First-principles data

## Re diffusion along the (10-11)[1-210] symmetric tilt grain boundary in hcp Ru
PBEsol results
remark: the same calculation in r2SCAN missed its lab check
migration barrier of the pair of substitutional Re and a vacancy on Ru sites (along [1-210]): 2.07 eV
migration barrier of the pair of substitutional Re and a vacancy on Ru sites (along [10-1-2]): 2.63 eV